PBEsol run on Co-Pd compound Co6Pd (space group No. 139), (100) facet, 3.8 Å slab finished: surface energy = 2.65 J/m²
PBEsol run on Sr2Ag2PBi (space group No. 156) (remark: without LO-TO splitting) finished: top optical phonon = 174 cm⁻¹